Calculated properties

[r2SCAN+SOC] SrAgIn2Sn (I4mm), neutral Ag interstitial, 25-atom cell, from the pure elements (remark: doubtful: it includes the strain energy of another functional's geometry): defect formation energy = 1.64 eV
[r2SCAN meta-GGA] MgZr9In2 (P4/mmm, #123), neutral N_i, 24-atom cell, from the pure elements: defect formation energy = -3.52 eV